Computed values

compound & symmetry & system & method & remark & result \\
\hline
CGe2Si5 & I-42m & - & GFN1-xTB (tight binding) & - & volume per atom 19 Å^3/atom \\
Ce2PdZnO6 & R-3 & - & MACE-MPA-0+D3(BJ) (machine-learned potential) & - & formation energy from the elements -2.4 eV atom⁻¹ \\
LiBiTi2O6 & P4mm & - & MACE-MPA-0+D3(BJ) (machine-learned potential) & - & lowest zone-center optical phonon frequency (negative if imaginary) 59.54 cm-1 \\
PtSi & P4/nmm & - & PET-OMat-S (machine-learned potential) & - & lowest zone-center optical phonon frequency (negative if imaginary) 91.71 cm-1 \\
Mg2Cd2Se3S & P1 & - & PBEsol & doubtful: two programs disagree under PBEsol & volume per atom 25 Å^3/atom \\
CsInBiH & P3m1 & - & HSE06 & - & m_e* 0.04 m_0 \\
GaAl2As2Sb & Cm & - & PBEsol & - & directionally averaged hole effective mass (harmonic mean) 0.155 m_0; Voigt–Reuss–Hill shear modulus 36.13 GPa; VRH Young's modulus 91.23 GPa; Hill-averaged Poisson ratio 0.262; Vickers hardness predicted by an empirical model 5.456 GPa \\
TiAuGa2 & P4/mmm & - & BLYP & without LO-TO splitting & highest Γ-point phonon frequency 217 cm-1 \\
Ca2Au2AsP & P3m1 & +3.6% shear strain between [0001] and [11-20] & PBEsol & - & energy relative to the unstrained structure 2.389 meV atom⁻¹; shear stress τ 1.012 GPa \\
Al2Se2Te & I4_1md & at 2 GPa & PBEsol & - & volume per atom 26 Å^3/atom \\
BaSrO4 & Cmmm & -0.5% biaxial strain in the (100) plane & PBEsol & without LO-TO splitting & highest Γ-point phonon frequency 935 cm-1 \\
LaY4 & I4/m & - & PBEsol & without LO-TO splitting & highest Γ-point phonon frequency 129 cm-1 \\
Cs2ZnCl4 & I4/mmm & - & PET-OMat-S (machine-learned potential) & - & elastic stiffness c44 4.04 GPa; Hill-averaged Poisson ratio 0.298; polycrystalline longitudinal sound velocity 2.580 km s⁻¹; polycrystalline transverse sound velocity 1.384 km s⁻¹; Debye characteristic temperature from elastic data 144.0 K \\
La3Ag & P4/mmm & - & PBEsol & - & product of resistivity and electron mean free path, averaged over directions 10.67 10⁻¹⁶ Ω m²; ab-plane ρ × λ 9.672 10⁻¹⁶ Ω m²; ρλ product along [001] 13.46 10⁻¹⁶ Ω m²; Hill-averaged Poisson ratio 0.278; polycrystalline longitudinal sound velocity 2.817 km s⁻¹; polycrystalline transverse sound velocity 1.563 km s⁻¹ \\
Sc4Cu3 & R-3m & - & SevenNet-l3i5 (machine-learned potential) & - & lowest zone-center optical phonon frequency (negative if imaginary) 83.09 cm-1 \\
ZrGaCd2 & I4/mmm & on the lattice of ZrGaTl2 & TM & - & DOS near E_F (about ±0.2 eV) 0.860 states/eV per atom; average band velocity magnitude at E_F 4.097 10⁵ m/s \\